According to DFT (r2SCAN), Sc5Co2Al4 (space group Pbam) has a bulk modulus of 90 GPa.
At the r²SCAN+rVV10 level, monoclinic MnAlTe4 (space group P2/m) shows a quadrupole coupling size (Al) of 1.30 MHz and a highest NQR line (Al) of 0.379 MHz.
According to r²SCAN+U, tetragonal MnTiTaO6 (space group P42nm) has a mean Bader charge (Mn) of 1.90 e, a mean Bader charge (Ti) of 2.41 e, a mean Bader charge (Ta) of 3.04 e and a mean Bader charge (O) of -1.23 e.
At the DFT (r2SCAN) level, orthorhombic Y3Mg2Ni2 (space group Cmmm) shows a resistivity times mean free path along worst axis of 35.6 ×10⁻¹⁶ Ω m².